DFT results

HSE06 hybrid DFT run on Zn6STe5 in Pm, Hg-for-Zn substitution (site 5 of 6), on 1 of 12 sublattice sites (remark: doubtful: it includes the strain energy of another functional's geometry) finished: substitution energy E_sub = 0.88 eV
r2SCAN meta-GGA run on Cu5Si in Cm, Al-for-Si substitution, on 1 of 6 sublattice sites finished: lattice parameter along the a axis = 9.299 Å, unit cell dimension b = 2.633 Å, length of lattice vector c = 5.945 Å, avg. dopant–NN distance (12 neighbors) = 2.550 Å, volumetric strain based on volume per atom = 0.390 %
PBEsol+DMFT run on NiCu2(10-10) surface in P-3m1, t_film = 10.8 Å finished: maximum PM-phase persistent d-shell moment = 0.347 Bohr magnetons, maximum equal-time d-shell moment = 1.003 Bohr magnetons, quasi-particle mass in units of the bare band mass = 1.961
HSE06 hybrid DFT run on Ti3FeRh2(101) surface in P4/mmm, t_film = 8.4 Å (remark: doubtful: it includes the strain energy of another functional's geometry) finished: E_surf = 2.62 J m⁻²
r2SCAN meta-GGA run on YAgAl in P-6m2 finished: calculated band-gap energy = 0.00 eV
HSEsol run on MgYbGa4 in P-6m2 (remark: doubtful) finished: density of electronic states g(E) within roughly 0.4 eV on either side of the Fermi level = 0.162 states/eV per atom
DFT (PBEsol) run on FeCo4Ge in C2/m, (110) surface, 12.6 Å film finished: E_surf = 2.65 J m⁻²
rev-vdW-DF2 run on Ba2Sr3Pd(100) surface in Immm, t_film = 8.8 Å finished: density of electronic states g(E) within roughly 0.2 eV on either side of the Fermi level = 0.848 states/eV per atom
HSE06 hybrid DFT run on HfSn3O8 in Cm, neutral O vacancy (site 6 of 8), vs. pure elements, 36 atoms/cell finished: ΔE_f = 4.19 eV
r2SCAN meta-GGA run on TaNb2Al9(100) surface in C2/m, t_film = 4.3 Å finished: mean nearest-neighbor separation = 2.655 Å, slab thickness d between the centres of the outermost atoms = 2.946 Å, min. internuclear distance = 2.609 Å
HSE06 hybrid DFT run on Cs2SnBr3ClI2 in Fmm2 finished: atomic volume = 40.9 Å³/atom
HSE06 hybrid DFT run on Gd2Ge2O7 in C2/m finished: calculated band-gap energy = 5.65 eV
SCAN+rVV10 run on Ti3Ru8Al5 in I4mm, Sn substituting for Al (site 1 of 5), 1 in 10 (remark: doubtful: it includes the strain energy of another functional's geometry) finished: substitution energy E_sub = 1.22 eV
r2SCAN+rVV10 run on Tl3BO3 in P6_3/m finished: calculated largest gap near E_F = 1.551 eV, calculated electronic gap between occupied and empty levels = 1.551 eV
r2SCAN meta-GGA run on AuCu4 in I4/mmm finished: lattice parameter along the a axis = 2.748 Å, length of lattice vector c = 16.91 Å, volumetric mass density = 11.73 g cm⁻³, mean nearest-neighbor separation = 2.530 Å, min. internuclear distance = 2.473 Å
r2SCAN meta-GGA run on Ra2LuMoO6 in Fm-3m finished: calculated band-gap energy = 0.00 eV